Within RPBE on rescaled rev-vdW-DF2 geometries, substitutional Ta replacing one Ti atom at a depth of 2.2 Å beneath the TiN(100) surface (remark: the same calculation in rev-vdW-DF2 missed its lab check on pure metals) is found to have a ΔE_sub (Ta from Ta(s), Ti to Ti(s)) of 1.57 eV.
An In atom (bonded to 6 O; 3.54 Å from the defect) at interstitial H (charge -1; as H on metal; nearest metals Ga at 1.7 Å, Zn at 1.8 Å, Ga at 2.7 Å, Ga at 3.1 Å and In at 3.2 Å) in amorphous indium gallium zinc oxide with an atomic ratio of In:Ga:Zn = 2:3:1 was studied in LAK on r²SCAN geometries (remark: such values missed their lab check, which had only other elements; a learned potential made the glass; usually not the lowest form at this charge), where its ¹¹⁵In quadrupolar coupling constant C_Q equals -234 MHz.